Calculated properties

With r2SCAN+rVV10, we obtain for the 2D heterostructure SnS2/HfNI an interfacial binding energy (E_b) of 13.87 meV/Å^2, a vdW gap width of 3.591 Å and an interface dipole potential step of 0.057 eV.
Calculations on HfSeS on WTeSe with r2SCAN+rVV10 yield an interfacial binding energy (E_b) of 15.52 meV/Å^2, a vdW gap width of 3.437 Å and an interface dipole potential step of 0.046 eV.
Calculations on MoSeTe on HfS2 with r2SCAN+rVV10 (remark: unreliable, as it has next to no gap) yield an interfacial binding energy (E_b) of 15.88 meV/Å^2, a vdW gap width of 3.623 Å and an interface dipole potential step of -0.194 eV.
With r2SCAN+rVV10, we obtain for the 2D heterostructure GeI2/HfSe3 an interfacial binding energy (E_b) of 12.86 meV/Å^2, a vdW gap width of 3.696 Å and an interface dipole potential step of -0.01 eV.
With r2SCAN+rVV10, we obtain for the 2D heterostructure Mo0.25W0.75Te2/WSSe an interfacial binding energy (E_b) of 17.55 meV/Å^2, a vdW gap width of 3.746 Å and an interface dipole potential step of -0.019 eV.
With r2SCAN+rVV10, we obtain for the 2D heterostructure WSe2/SbI3 an interfacial binding energy (E_b) of 12.56 meV/Å^2, a vdW gap width of 3.668 Å and an interface dipole potential step of 0.02 eV.
Calculations on the 2D heterostructure ZrNCl/SbI3 with r2SCAN+rVV10 yield an interfacial binding energy (E_b) of 10.21 meV/Å^2, a vdW gap width of 3.585 Å and an interface dipole potential step of -0.022 eV.
With r2SCAN+rVV10, we obtain for the 2D heterostructure WTeSe/Mo0.5W0.5Se2 an interfacial binding energy (E_b) of 17.47 meV/Å^2, a vdW gap width of 3.53 Å and an interface dipole potential step of 0.005 eV.
Calculations on CdPSe3 on arsenene with r2SCAN+rVV10 yield an interfacial binding energy (E_b) of 12.39 meV/Å^2, a vdW gap width of 3.606 Å and an interface dipole potential step of -0.063 eV.
With r2SCAN+rVV10, we obtain for the 2D heterostructure MoS2/ZrNBr an interfacial binding energy (E_b) of 15.43 meV/Å^2, a vdW gap width of 3.44 Å and an interface dipole potential step of 0.082 eV.
Calculations on the 2D heterostructure BiOBr/SnSe2 with r2SCAN+rVV10 yield an interfacial binding energy (E_b) of 11.38 meV/Å^2, a vdW gap width of 3.522 Å and an interface dipole potential step of -0.044 eV.
Calculations on the 2D heterostructure GeI2/SnS with r2SCAN+rVV10 yield an interfacial binding energy (E_b) of 13.77 meV/Å^2, a vdW gap width of 3.559 Å and an interface dipole potential step of -0.088 eV.
With r2SCAN+rVV10, we obtain for the 2D heterostructure MoSi2N4/SnS2 an interfacial binding energy (E_b) of 16.06 meV/Å^2, a vdW gap width of 3.365 Å and an interface dipole potential step of -0.088 eV.
With r2SCAN+rVV10, we obtain for the 2D heterostructure PtSe2/ZrNI an interfacial binding energy (E_b) of 14.51 meV/Å^2, a vdW gap width of 3.638 Å and an interface dipole potential step of 0.148 eV.
Calculations on the 2D heterostructure HfNBr/In2Se3-tet with r2SCAN+rVV10 yield an interfacial binding energy (E_b) of 12.53 meV/Å^2, a vdW gap width of 3.541 Å and an interface dipole potential step of -0.06 eV.
Calculations on the 2D heterostructure SnSe/In2Se3-oct with r2SCAN+rVV10 (remark: unreliable, as it has next to no gap) yield an interfacial binding energy (E_b) of 19.47 meV/Å^2, a vdW gap width of 3.267 Å and an interface dipole potential step of -0.66 eV.
With r2SCAN+rVV10, we obtain for the 2D heterostructure BiOI/PtSe2 an interfacial binding energy (E_b) of 12.63 meV/Å^2, a vdW gap width of 3.611 Å and an interface dipole potential step of -0.112 eV.
With r2SCAN+rVV10, we obtain for the 2D heterostructure Mo0.25W0.75S2/WTe2 an interfacial binding energy (E_b) of 17.68 meV/Å^2, a vdW gap width of 3.657 Å and an interface dipole potential step of 0.09 eV.
Calculations on the 2D heterostructure MoSTe/WTeSe with r2SCAN+rVV10 yield an interfacial binding energy (E_b) of 17.87 meV/Å^2, a vdW gap width of 3.725 Å and an interface dipole potential step of -0.091 eV.
Calculations on the 2D heterostructure phosphorene/Mo0.75W0.25S2 with r2SCAN+rVV10 yield an interfacial binding energy (E_b) of 18.97 meV/Å^2, a vdW gap width of 3.433 Å and an interface dipole potential step of -0.015 eV.
With r2SCAN+rVV10, we obtain for the 2D heterostructure MoTeSe/WS2 an interfacial binding energy (E_b) of 17.62 meV/Å^2, a vdW gap width of 3.46 Å and an interface dipole potential step of 0.015 eV.
Calculations on the 2D heterostructure MoSeS/Bi2Te3 with r2SCAN+rVV10 yield an interfacial binding energy (E_b) of 15.41 meV/Å^2, a vdW gap width of 3.476 Å and an interface dipole potential step of 0.097 eV.
With r2SCAN+rVV10, we obtain for the 2D heterostructure HfS2/PdSe2 an interfacial binding energy (E_b) of 14.10 meV/Å^2, a vdW gap width of 3.242 Å and an interface dipole potential step of 0.088 eV.
With r2SCAN+rVV10, we obtain for the 2D heterostructure HfS3/SnS2 an interfacial binding energy (E_b) of 14.42 meV/Å^2, a vdW gap width of 3.422 Å and an interface dipole potential step of -0.057 eV.